First-principles data

Q: What does r2SCAN give for MgSc₃S₄ (space group No. 139)?
A: The Sc 3d PDOS per atom integrated over occupied states is 2.0, the S 3p PDOS per atom integrated over occupied states is 4.9 and the DOS-weighted average of E − E_F over occupied S 3p states is -5.62 eV.

Q: What does r²SCAN+U give for K₃Ce(PO₄)₂ (space group No. 11)?
A: The P 3p PDOS per atom integrated over occupied states is 1.0, the phosphorus 3p band centre (filled states only, valence band top at zero) is -6.93 eV, the O 2p PDOS per atom integrated over occupied states is 5.0 and the oxygen 2p band centre (filled states only, valence band top at zero) is -4.59 eV.

Q: What does r2SCAN give for Fe₂IrPt₂ (space group No. 71)?
A: The Fe 3d PDOS per atom integrated over occupied states is 6.4, the DOS-weighted average of E − E_F over occupied Fe 3d states is -3.79 eV, the Ir 5d PDOS per atom integrated over occupied states is 8.1, the DOS-weighted average of E − E_F over occupied Ir 5d states is -3.25 eV, the Pt 5d PDOS per atom integrated over occupied states is 9.0 and the DOS-weighted average of E − E_F over occupied Pt 5d states is -3.68 eV.

Q: What does r2SCAN give for La₄CuAg (space group No. 123)?
A: The La 5d PDOS per atom integrated over occupied states is 2.3, the DOS-weighted average of E − E_F over occupied La 5d states is -1.27 eV, the La 4f PDOS per atom integrated over occupied states is 0.1, the DOS-weighted average of E − E_F over occupied La 4f states is -1.00 eV, the Cu 3d PDOS per atom integrated over occupied states is 9.7 and the DOS-weighted average of E − E_F over occupied Cu 3d states is -2.97 eV.

Task: estimate the r²SCAN+rVV10 result for K2PtRh2Se6 (space group C2/m).
Answer: K 3p PDOS per atom integrated over occupied states 6.0, potassium 3p band centre (filled states only, valence band top at zero) -14.23 eV, Pt 5d PDOS per atom integrated over occupied states 8.4, platinum 5d band centre (filled states only, valence band top at zero) -3.68 eV, Rh 4d PDOS per atom integrated over occupied states 7.9 and rhodium 4d band centre (filled states only, valence band top at zero) -2.12 eV

Q: What does r2SCAN give for La2NiGa10 (space group I4/mmm)?
A: The Ga 4s PDOS per atom integrated over occupied states is 1.0, the DOS-weighted average of E − E_F over occupied Ga 4s states is -7.01 eV, the Ga 4p PDOS per atom integrated over occupied states is 2.1 and the DOS-weighted average of E − E_F over occupied Ga 4p states is -3.81 eV.

Task: estimate the r2SCAN result for Pb₃UO₆ (space group No. 62).
Answer: Pb 6s PDOS per atom integrated over occupied states 1.8, lead 6s band centre (filled states only, valence band top at zero) -5.81 eV, Pb 6p PDOS per atom integrated over occupied states 1.0, lead 6p band centre (filled states only, valence band top at zero) -2.96 eV, U 6d PDOS per atom integrated over occupied states 1.7 and uranium 6d band centre (filled states only, valence band top at zero) -3.63 eV

Q: What does r2SCAN give for KNaPbF₆ (space group No. 163)?
A: The K 3p PDOS per atom integrated over occupied states is 6.0, the potassium 3p band centre (filled states only, valence band top at zero) is -8.47 eV, the Pb 6s PDOS per atom integrated over occupied states is 0.8, the lead 6s band centre (filled states only, valence band top at zero) is -5.27 eV, the Pb 6p PDOS per atom integrated over occupied states is 0.7 and the lead 6p band centre (filled states only, valence band top at zero) is -2.10 eV.

Task: estimate the r²SCAN+rVV10 result for Ca2Y3Te6 (space group C2/m).
Answer: Y 4d PDOS per atom integrated over occupied states 2.0, Te 5s PDOS per atom integrated over occupied states 1.7, DOS-weighted average of E − E_F over occupied Te 5s states -12.12 eV, Te 5p PDOS per atom integrated over occupied states 4.8 and DOS-weighted average of E − E_F over occupied Te 5p states -3.71 eV

Task: estimate the r2SCAN result for Pd₁₂Te (space group No. 2).
Answer: Pd 4d PDOS per atom integrated over occupied states 9.3, DOS-weighted average of E − E_F over occupied Pd 4d states -2.52 eV, Te 5s PDOS per atom integrated over occupied states 1.7, DOS-weighted average of E − E_F over occupied Te 5s states -12.45 eV, Te 5p PDOS per atom integrated over occupied states 3.7 and DOS-weighted average of E − E_F over occupied Te 5p states -5.37 eV

Q: What does r²SCAN+rVV10 give for C24H22Cl2CoN6O2 (space group P-1)?
A: The Co 3d PDOS per atom integrated over occupied states is 7.3, the cobalt 3d band centre (filled states only, valence band top at zero) is -1.85 eV, the C 2p PDOS per atom integrated over occupied states is 2.7, the carbon 2p band centre (filled states only, valence band top at zero) is -5.82 eV, the O 2p PDOS per atom integrated over occupied states is 4.7 and the oxygen 2p band centre (filled states only, valence band top at zero) is -3.55 eV.

Q: What does r²SCAN+rVV10 give for Ba₂IrSnN (space group No. 123)?
A: The Sn 5p PDOS per atom integrated over occupied states is 3.4, the DOS-weighted average of E − E_F over occupied Sn 5p states is -1.14 eV, the N 2p PDOS per atom integrated over occupied states is 4.1 and the DOS-weighted average of E − E_F over occupied N 2p states is -4.58 eV.